Computed values

We ran rev-vdW-DF2 on Co(EtCp)2 adsorbed on Si-terminated CoSi2(111) precovered with 16.1 Si per nm² (1.49 nm² cell) and found that its shortest interfacial C–Si bond, adsorbate C to surface Si is 2.05 angstrom, its longest C-C bond length in the adsorbate is 1.53 angstrom and its length of the longest Co-C bond within the adsorbed species is 2.08 angstrom.